First-principles data

Formula, Space group, Case, Theory, On-site force constant of La (softest direction) [eV/Å²], On-site force constant of La (intermediate direction) [eV/Å²], On-site force constant of La (stiffest direction) [eV/Å²]
rutile SnO2, P42/mnm, "La on Sn's site, charge -1", DFT-r2SCAN, 9.4, 19.8, 23.7